First-principles data

When the Au film grown at 320 K and 0.15 ML/s on the Pd(100) substrate strained by −2% is calculated with GGA-PBE, the step-edge descent barrier is 0.483 eV.
We ran r2SCAN+rVV10 on the (331) surface of Li2PtBi [F-43m] and found that its specific surface energy is 0.80 J/m².
We ran r²SCAN on ReHfSi2 [Pbam] and found that its density is 11.35 g/cm3, its energy relative to the most stable decomposition products is 57 meV atom⁻¹, its crystal binding energy relative to isolated atoms is 6.43 eV atom⁻¹ and its DOS(E_F) is 0.48 per eV per atom.
We ran r2SCAN+rVV10 on TlYO8N2 [P2/c] and found that its density is 5.38 g/cm3, its energy relative to the most stable decomposition products is 49 meV atom⁻¹ and its crystal binding energy relative to isolated atoms is 4.44 eV atom⁻¹.
When GaCuPrGe2 [I4mm] is calculated with r²SCAN, the cell volume per atom is 19.2 A^3/atom.
We ran r2SCAN+rVV10 on InRuSc2 [P4/mmm] and found that its calculated energy band gap is 0.00 eV.
When tetragonal BiOCl [P4/nmm] is calculated with optB86b-vdW, the E_form is -1.46 eV atom⁻¹. In the lab, it shows a formation enthalpy of -87.3 kcal/mol (298 K).
When Sb impurity in Ir at 800 °C and +0.5 GPa is calculated with PBEsol barriers and modes in the five-frequency model (remark: positive pressure is hydrostatic tension), the log₁₀ D_solute (cm²/s) is -21.60.
When the (0001) surface of AcOF [R-3m] is calculated with r2SCAN+D4, the E_vac − E_VBM is 5.48 eV.
We ran r²SCAN on the PtIrSi3 (210) surface [Pnma] and found that its specific surface energy is 1.41 J/m².
We ran a fit to the RPA's screening (on r2SCAN's bands) on AgLiF6 [P-31c] and found that its inverse screening length is 1.30 Å⁻¹.
We ran HSE06, with the vacuum from r2SCAN+rVV10 on the (100) surface plane of iodine pentafluoride (IF5) [I4] (against: CdTe) and found that its IP_HSE06 is 10.98 eV and its electron affinity (EA) from the HSE06 hybrid functional is 4.47 eV.